With PBE0, we obtain for Zr incorporated on the Hf sublattice adjacent to Sr incorporated on the Hf sublattice in hafnia [Pca2_1] a binding energy (positive if they attract) (Sr_Hf(0) + Zr_Hf(0) → Sr_Hf–Zr_Hf(0)) of 0.04 eV and a binding energy (positive if they attract) (Sr_Hf(-2) + Zr_Hf(0) → Sr_Hf–Zr_Hf(-2)) of 0.02 eV.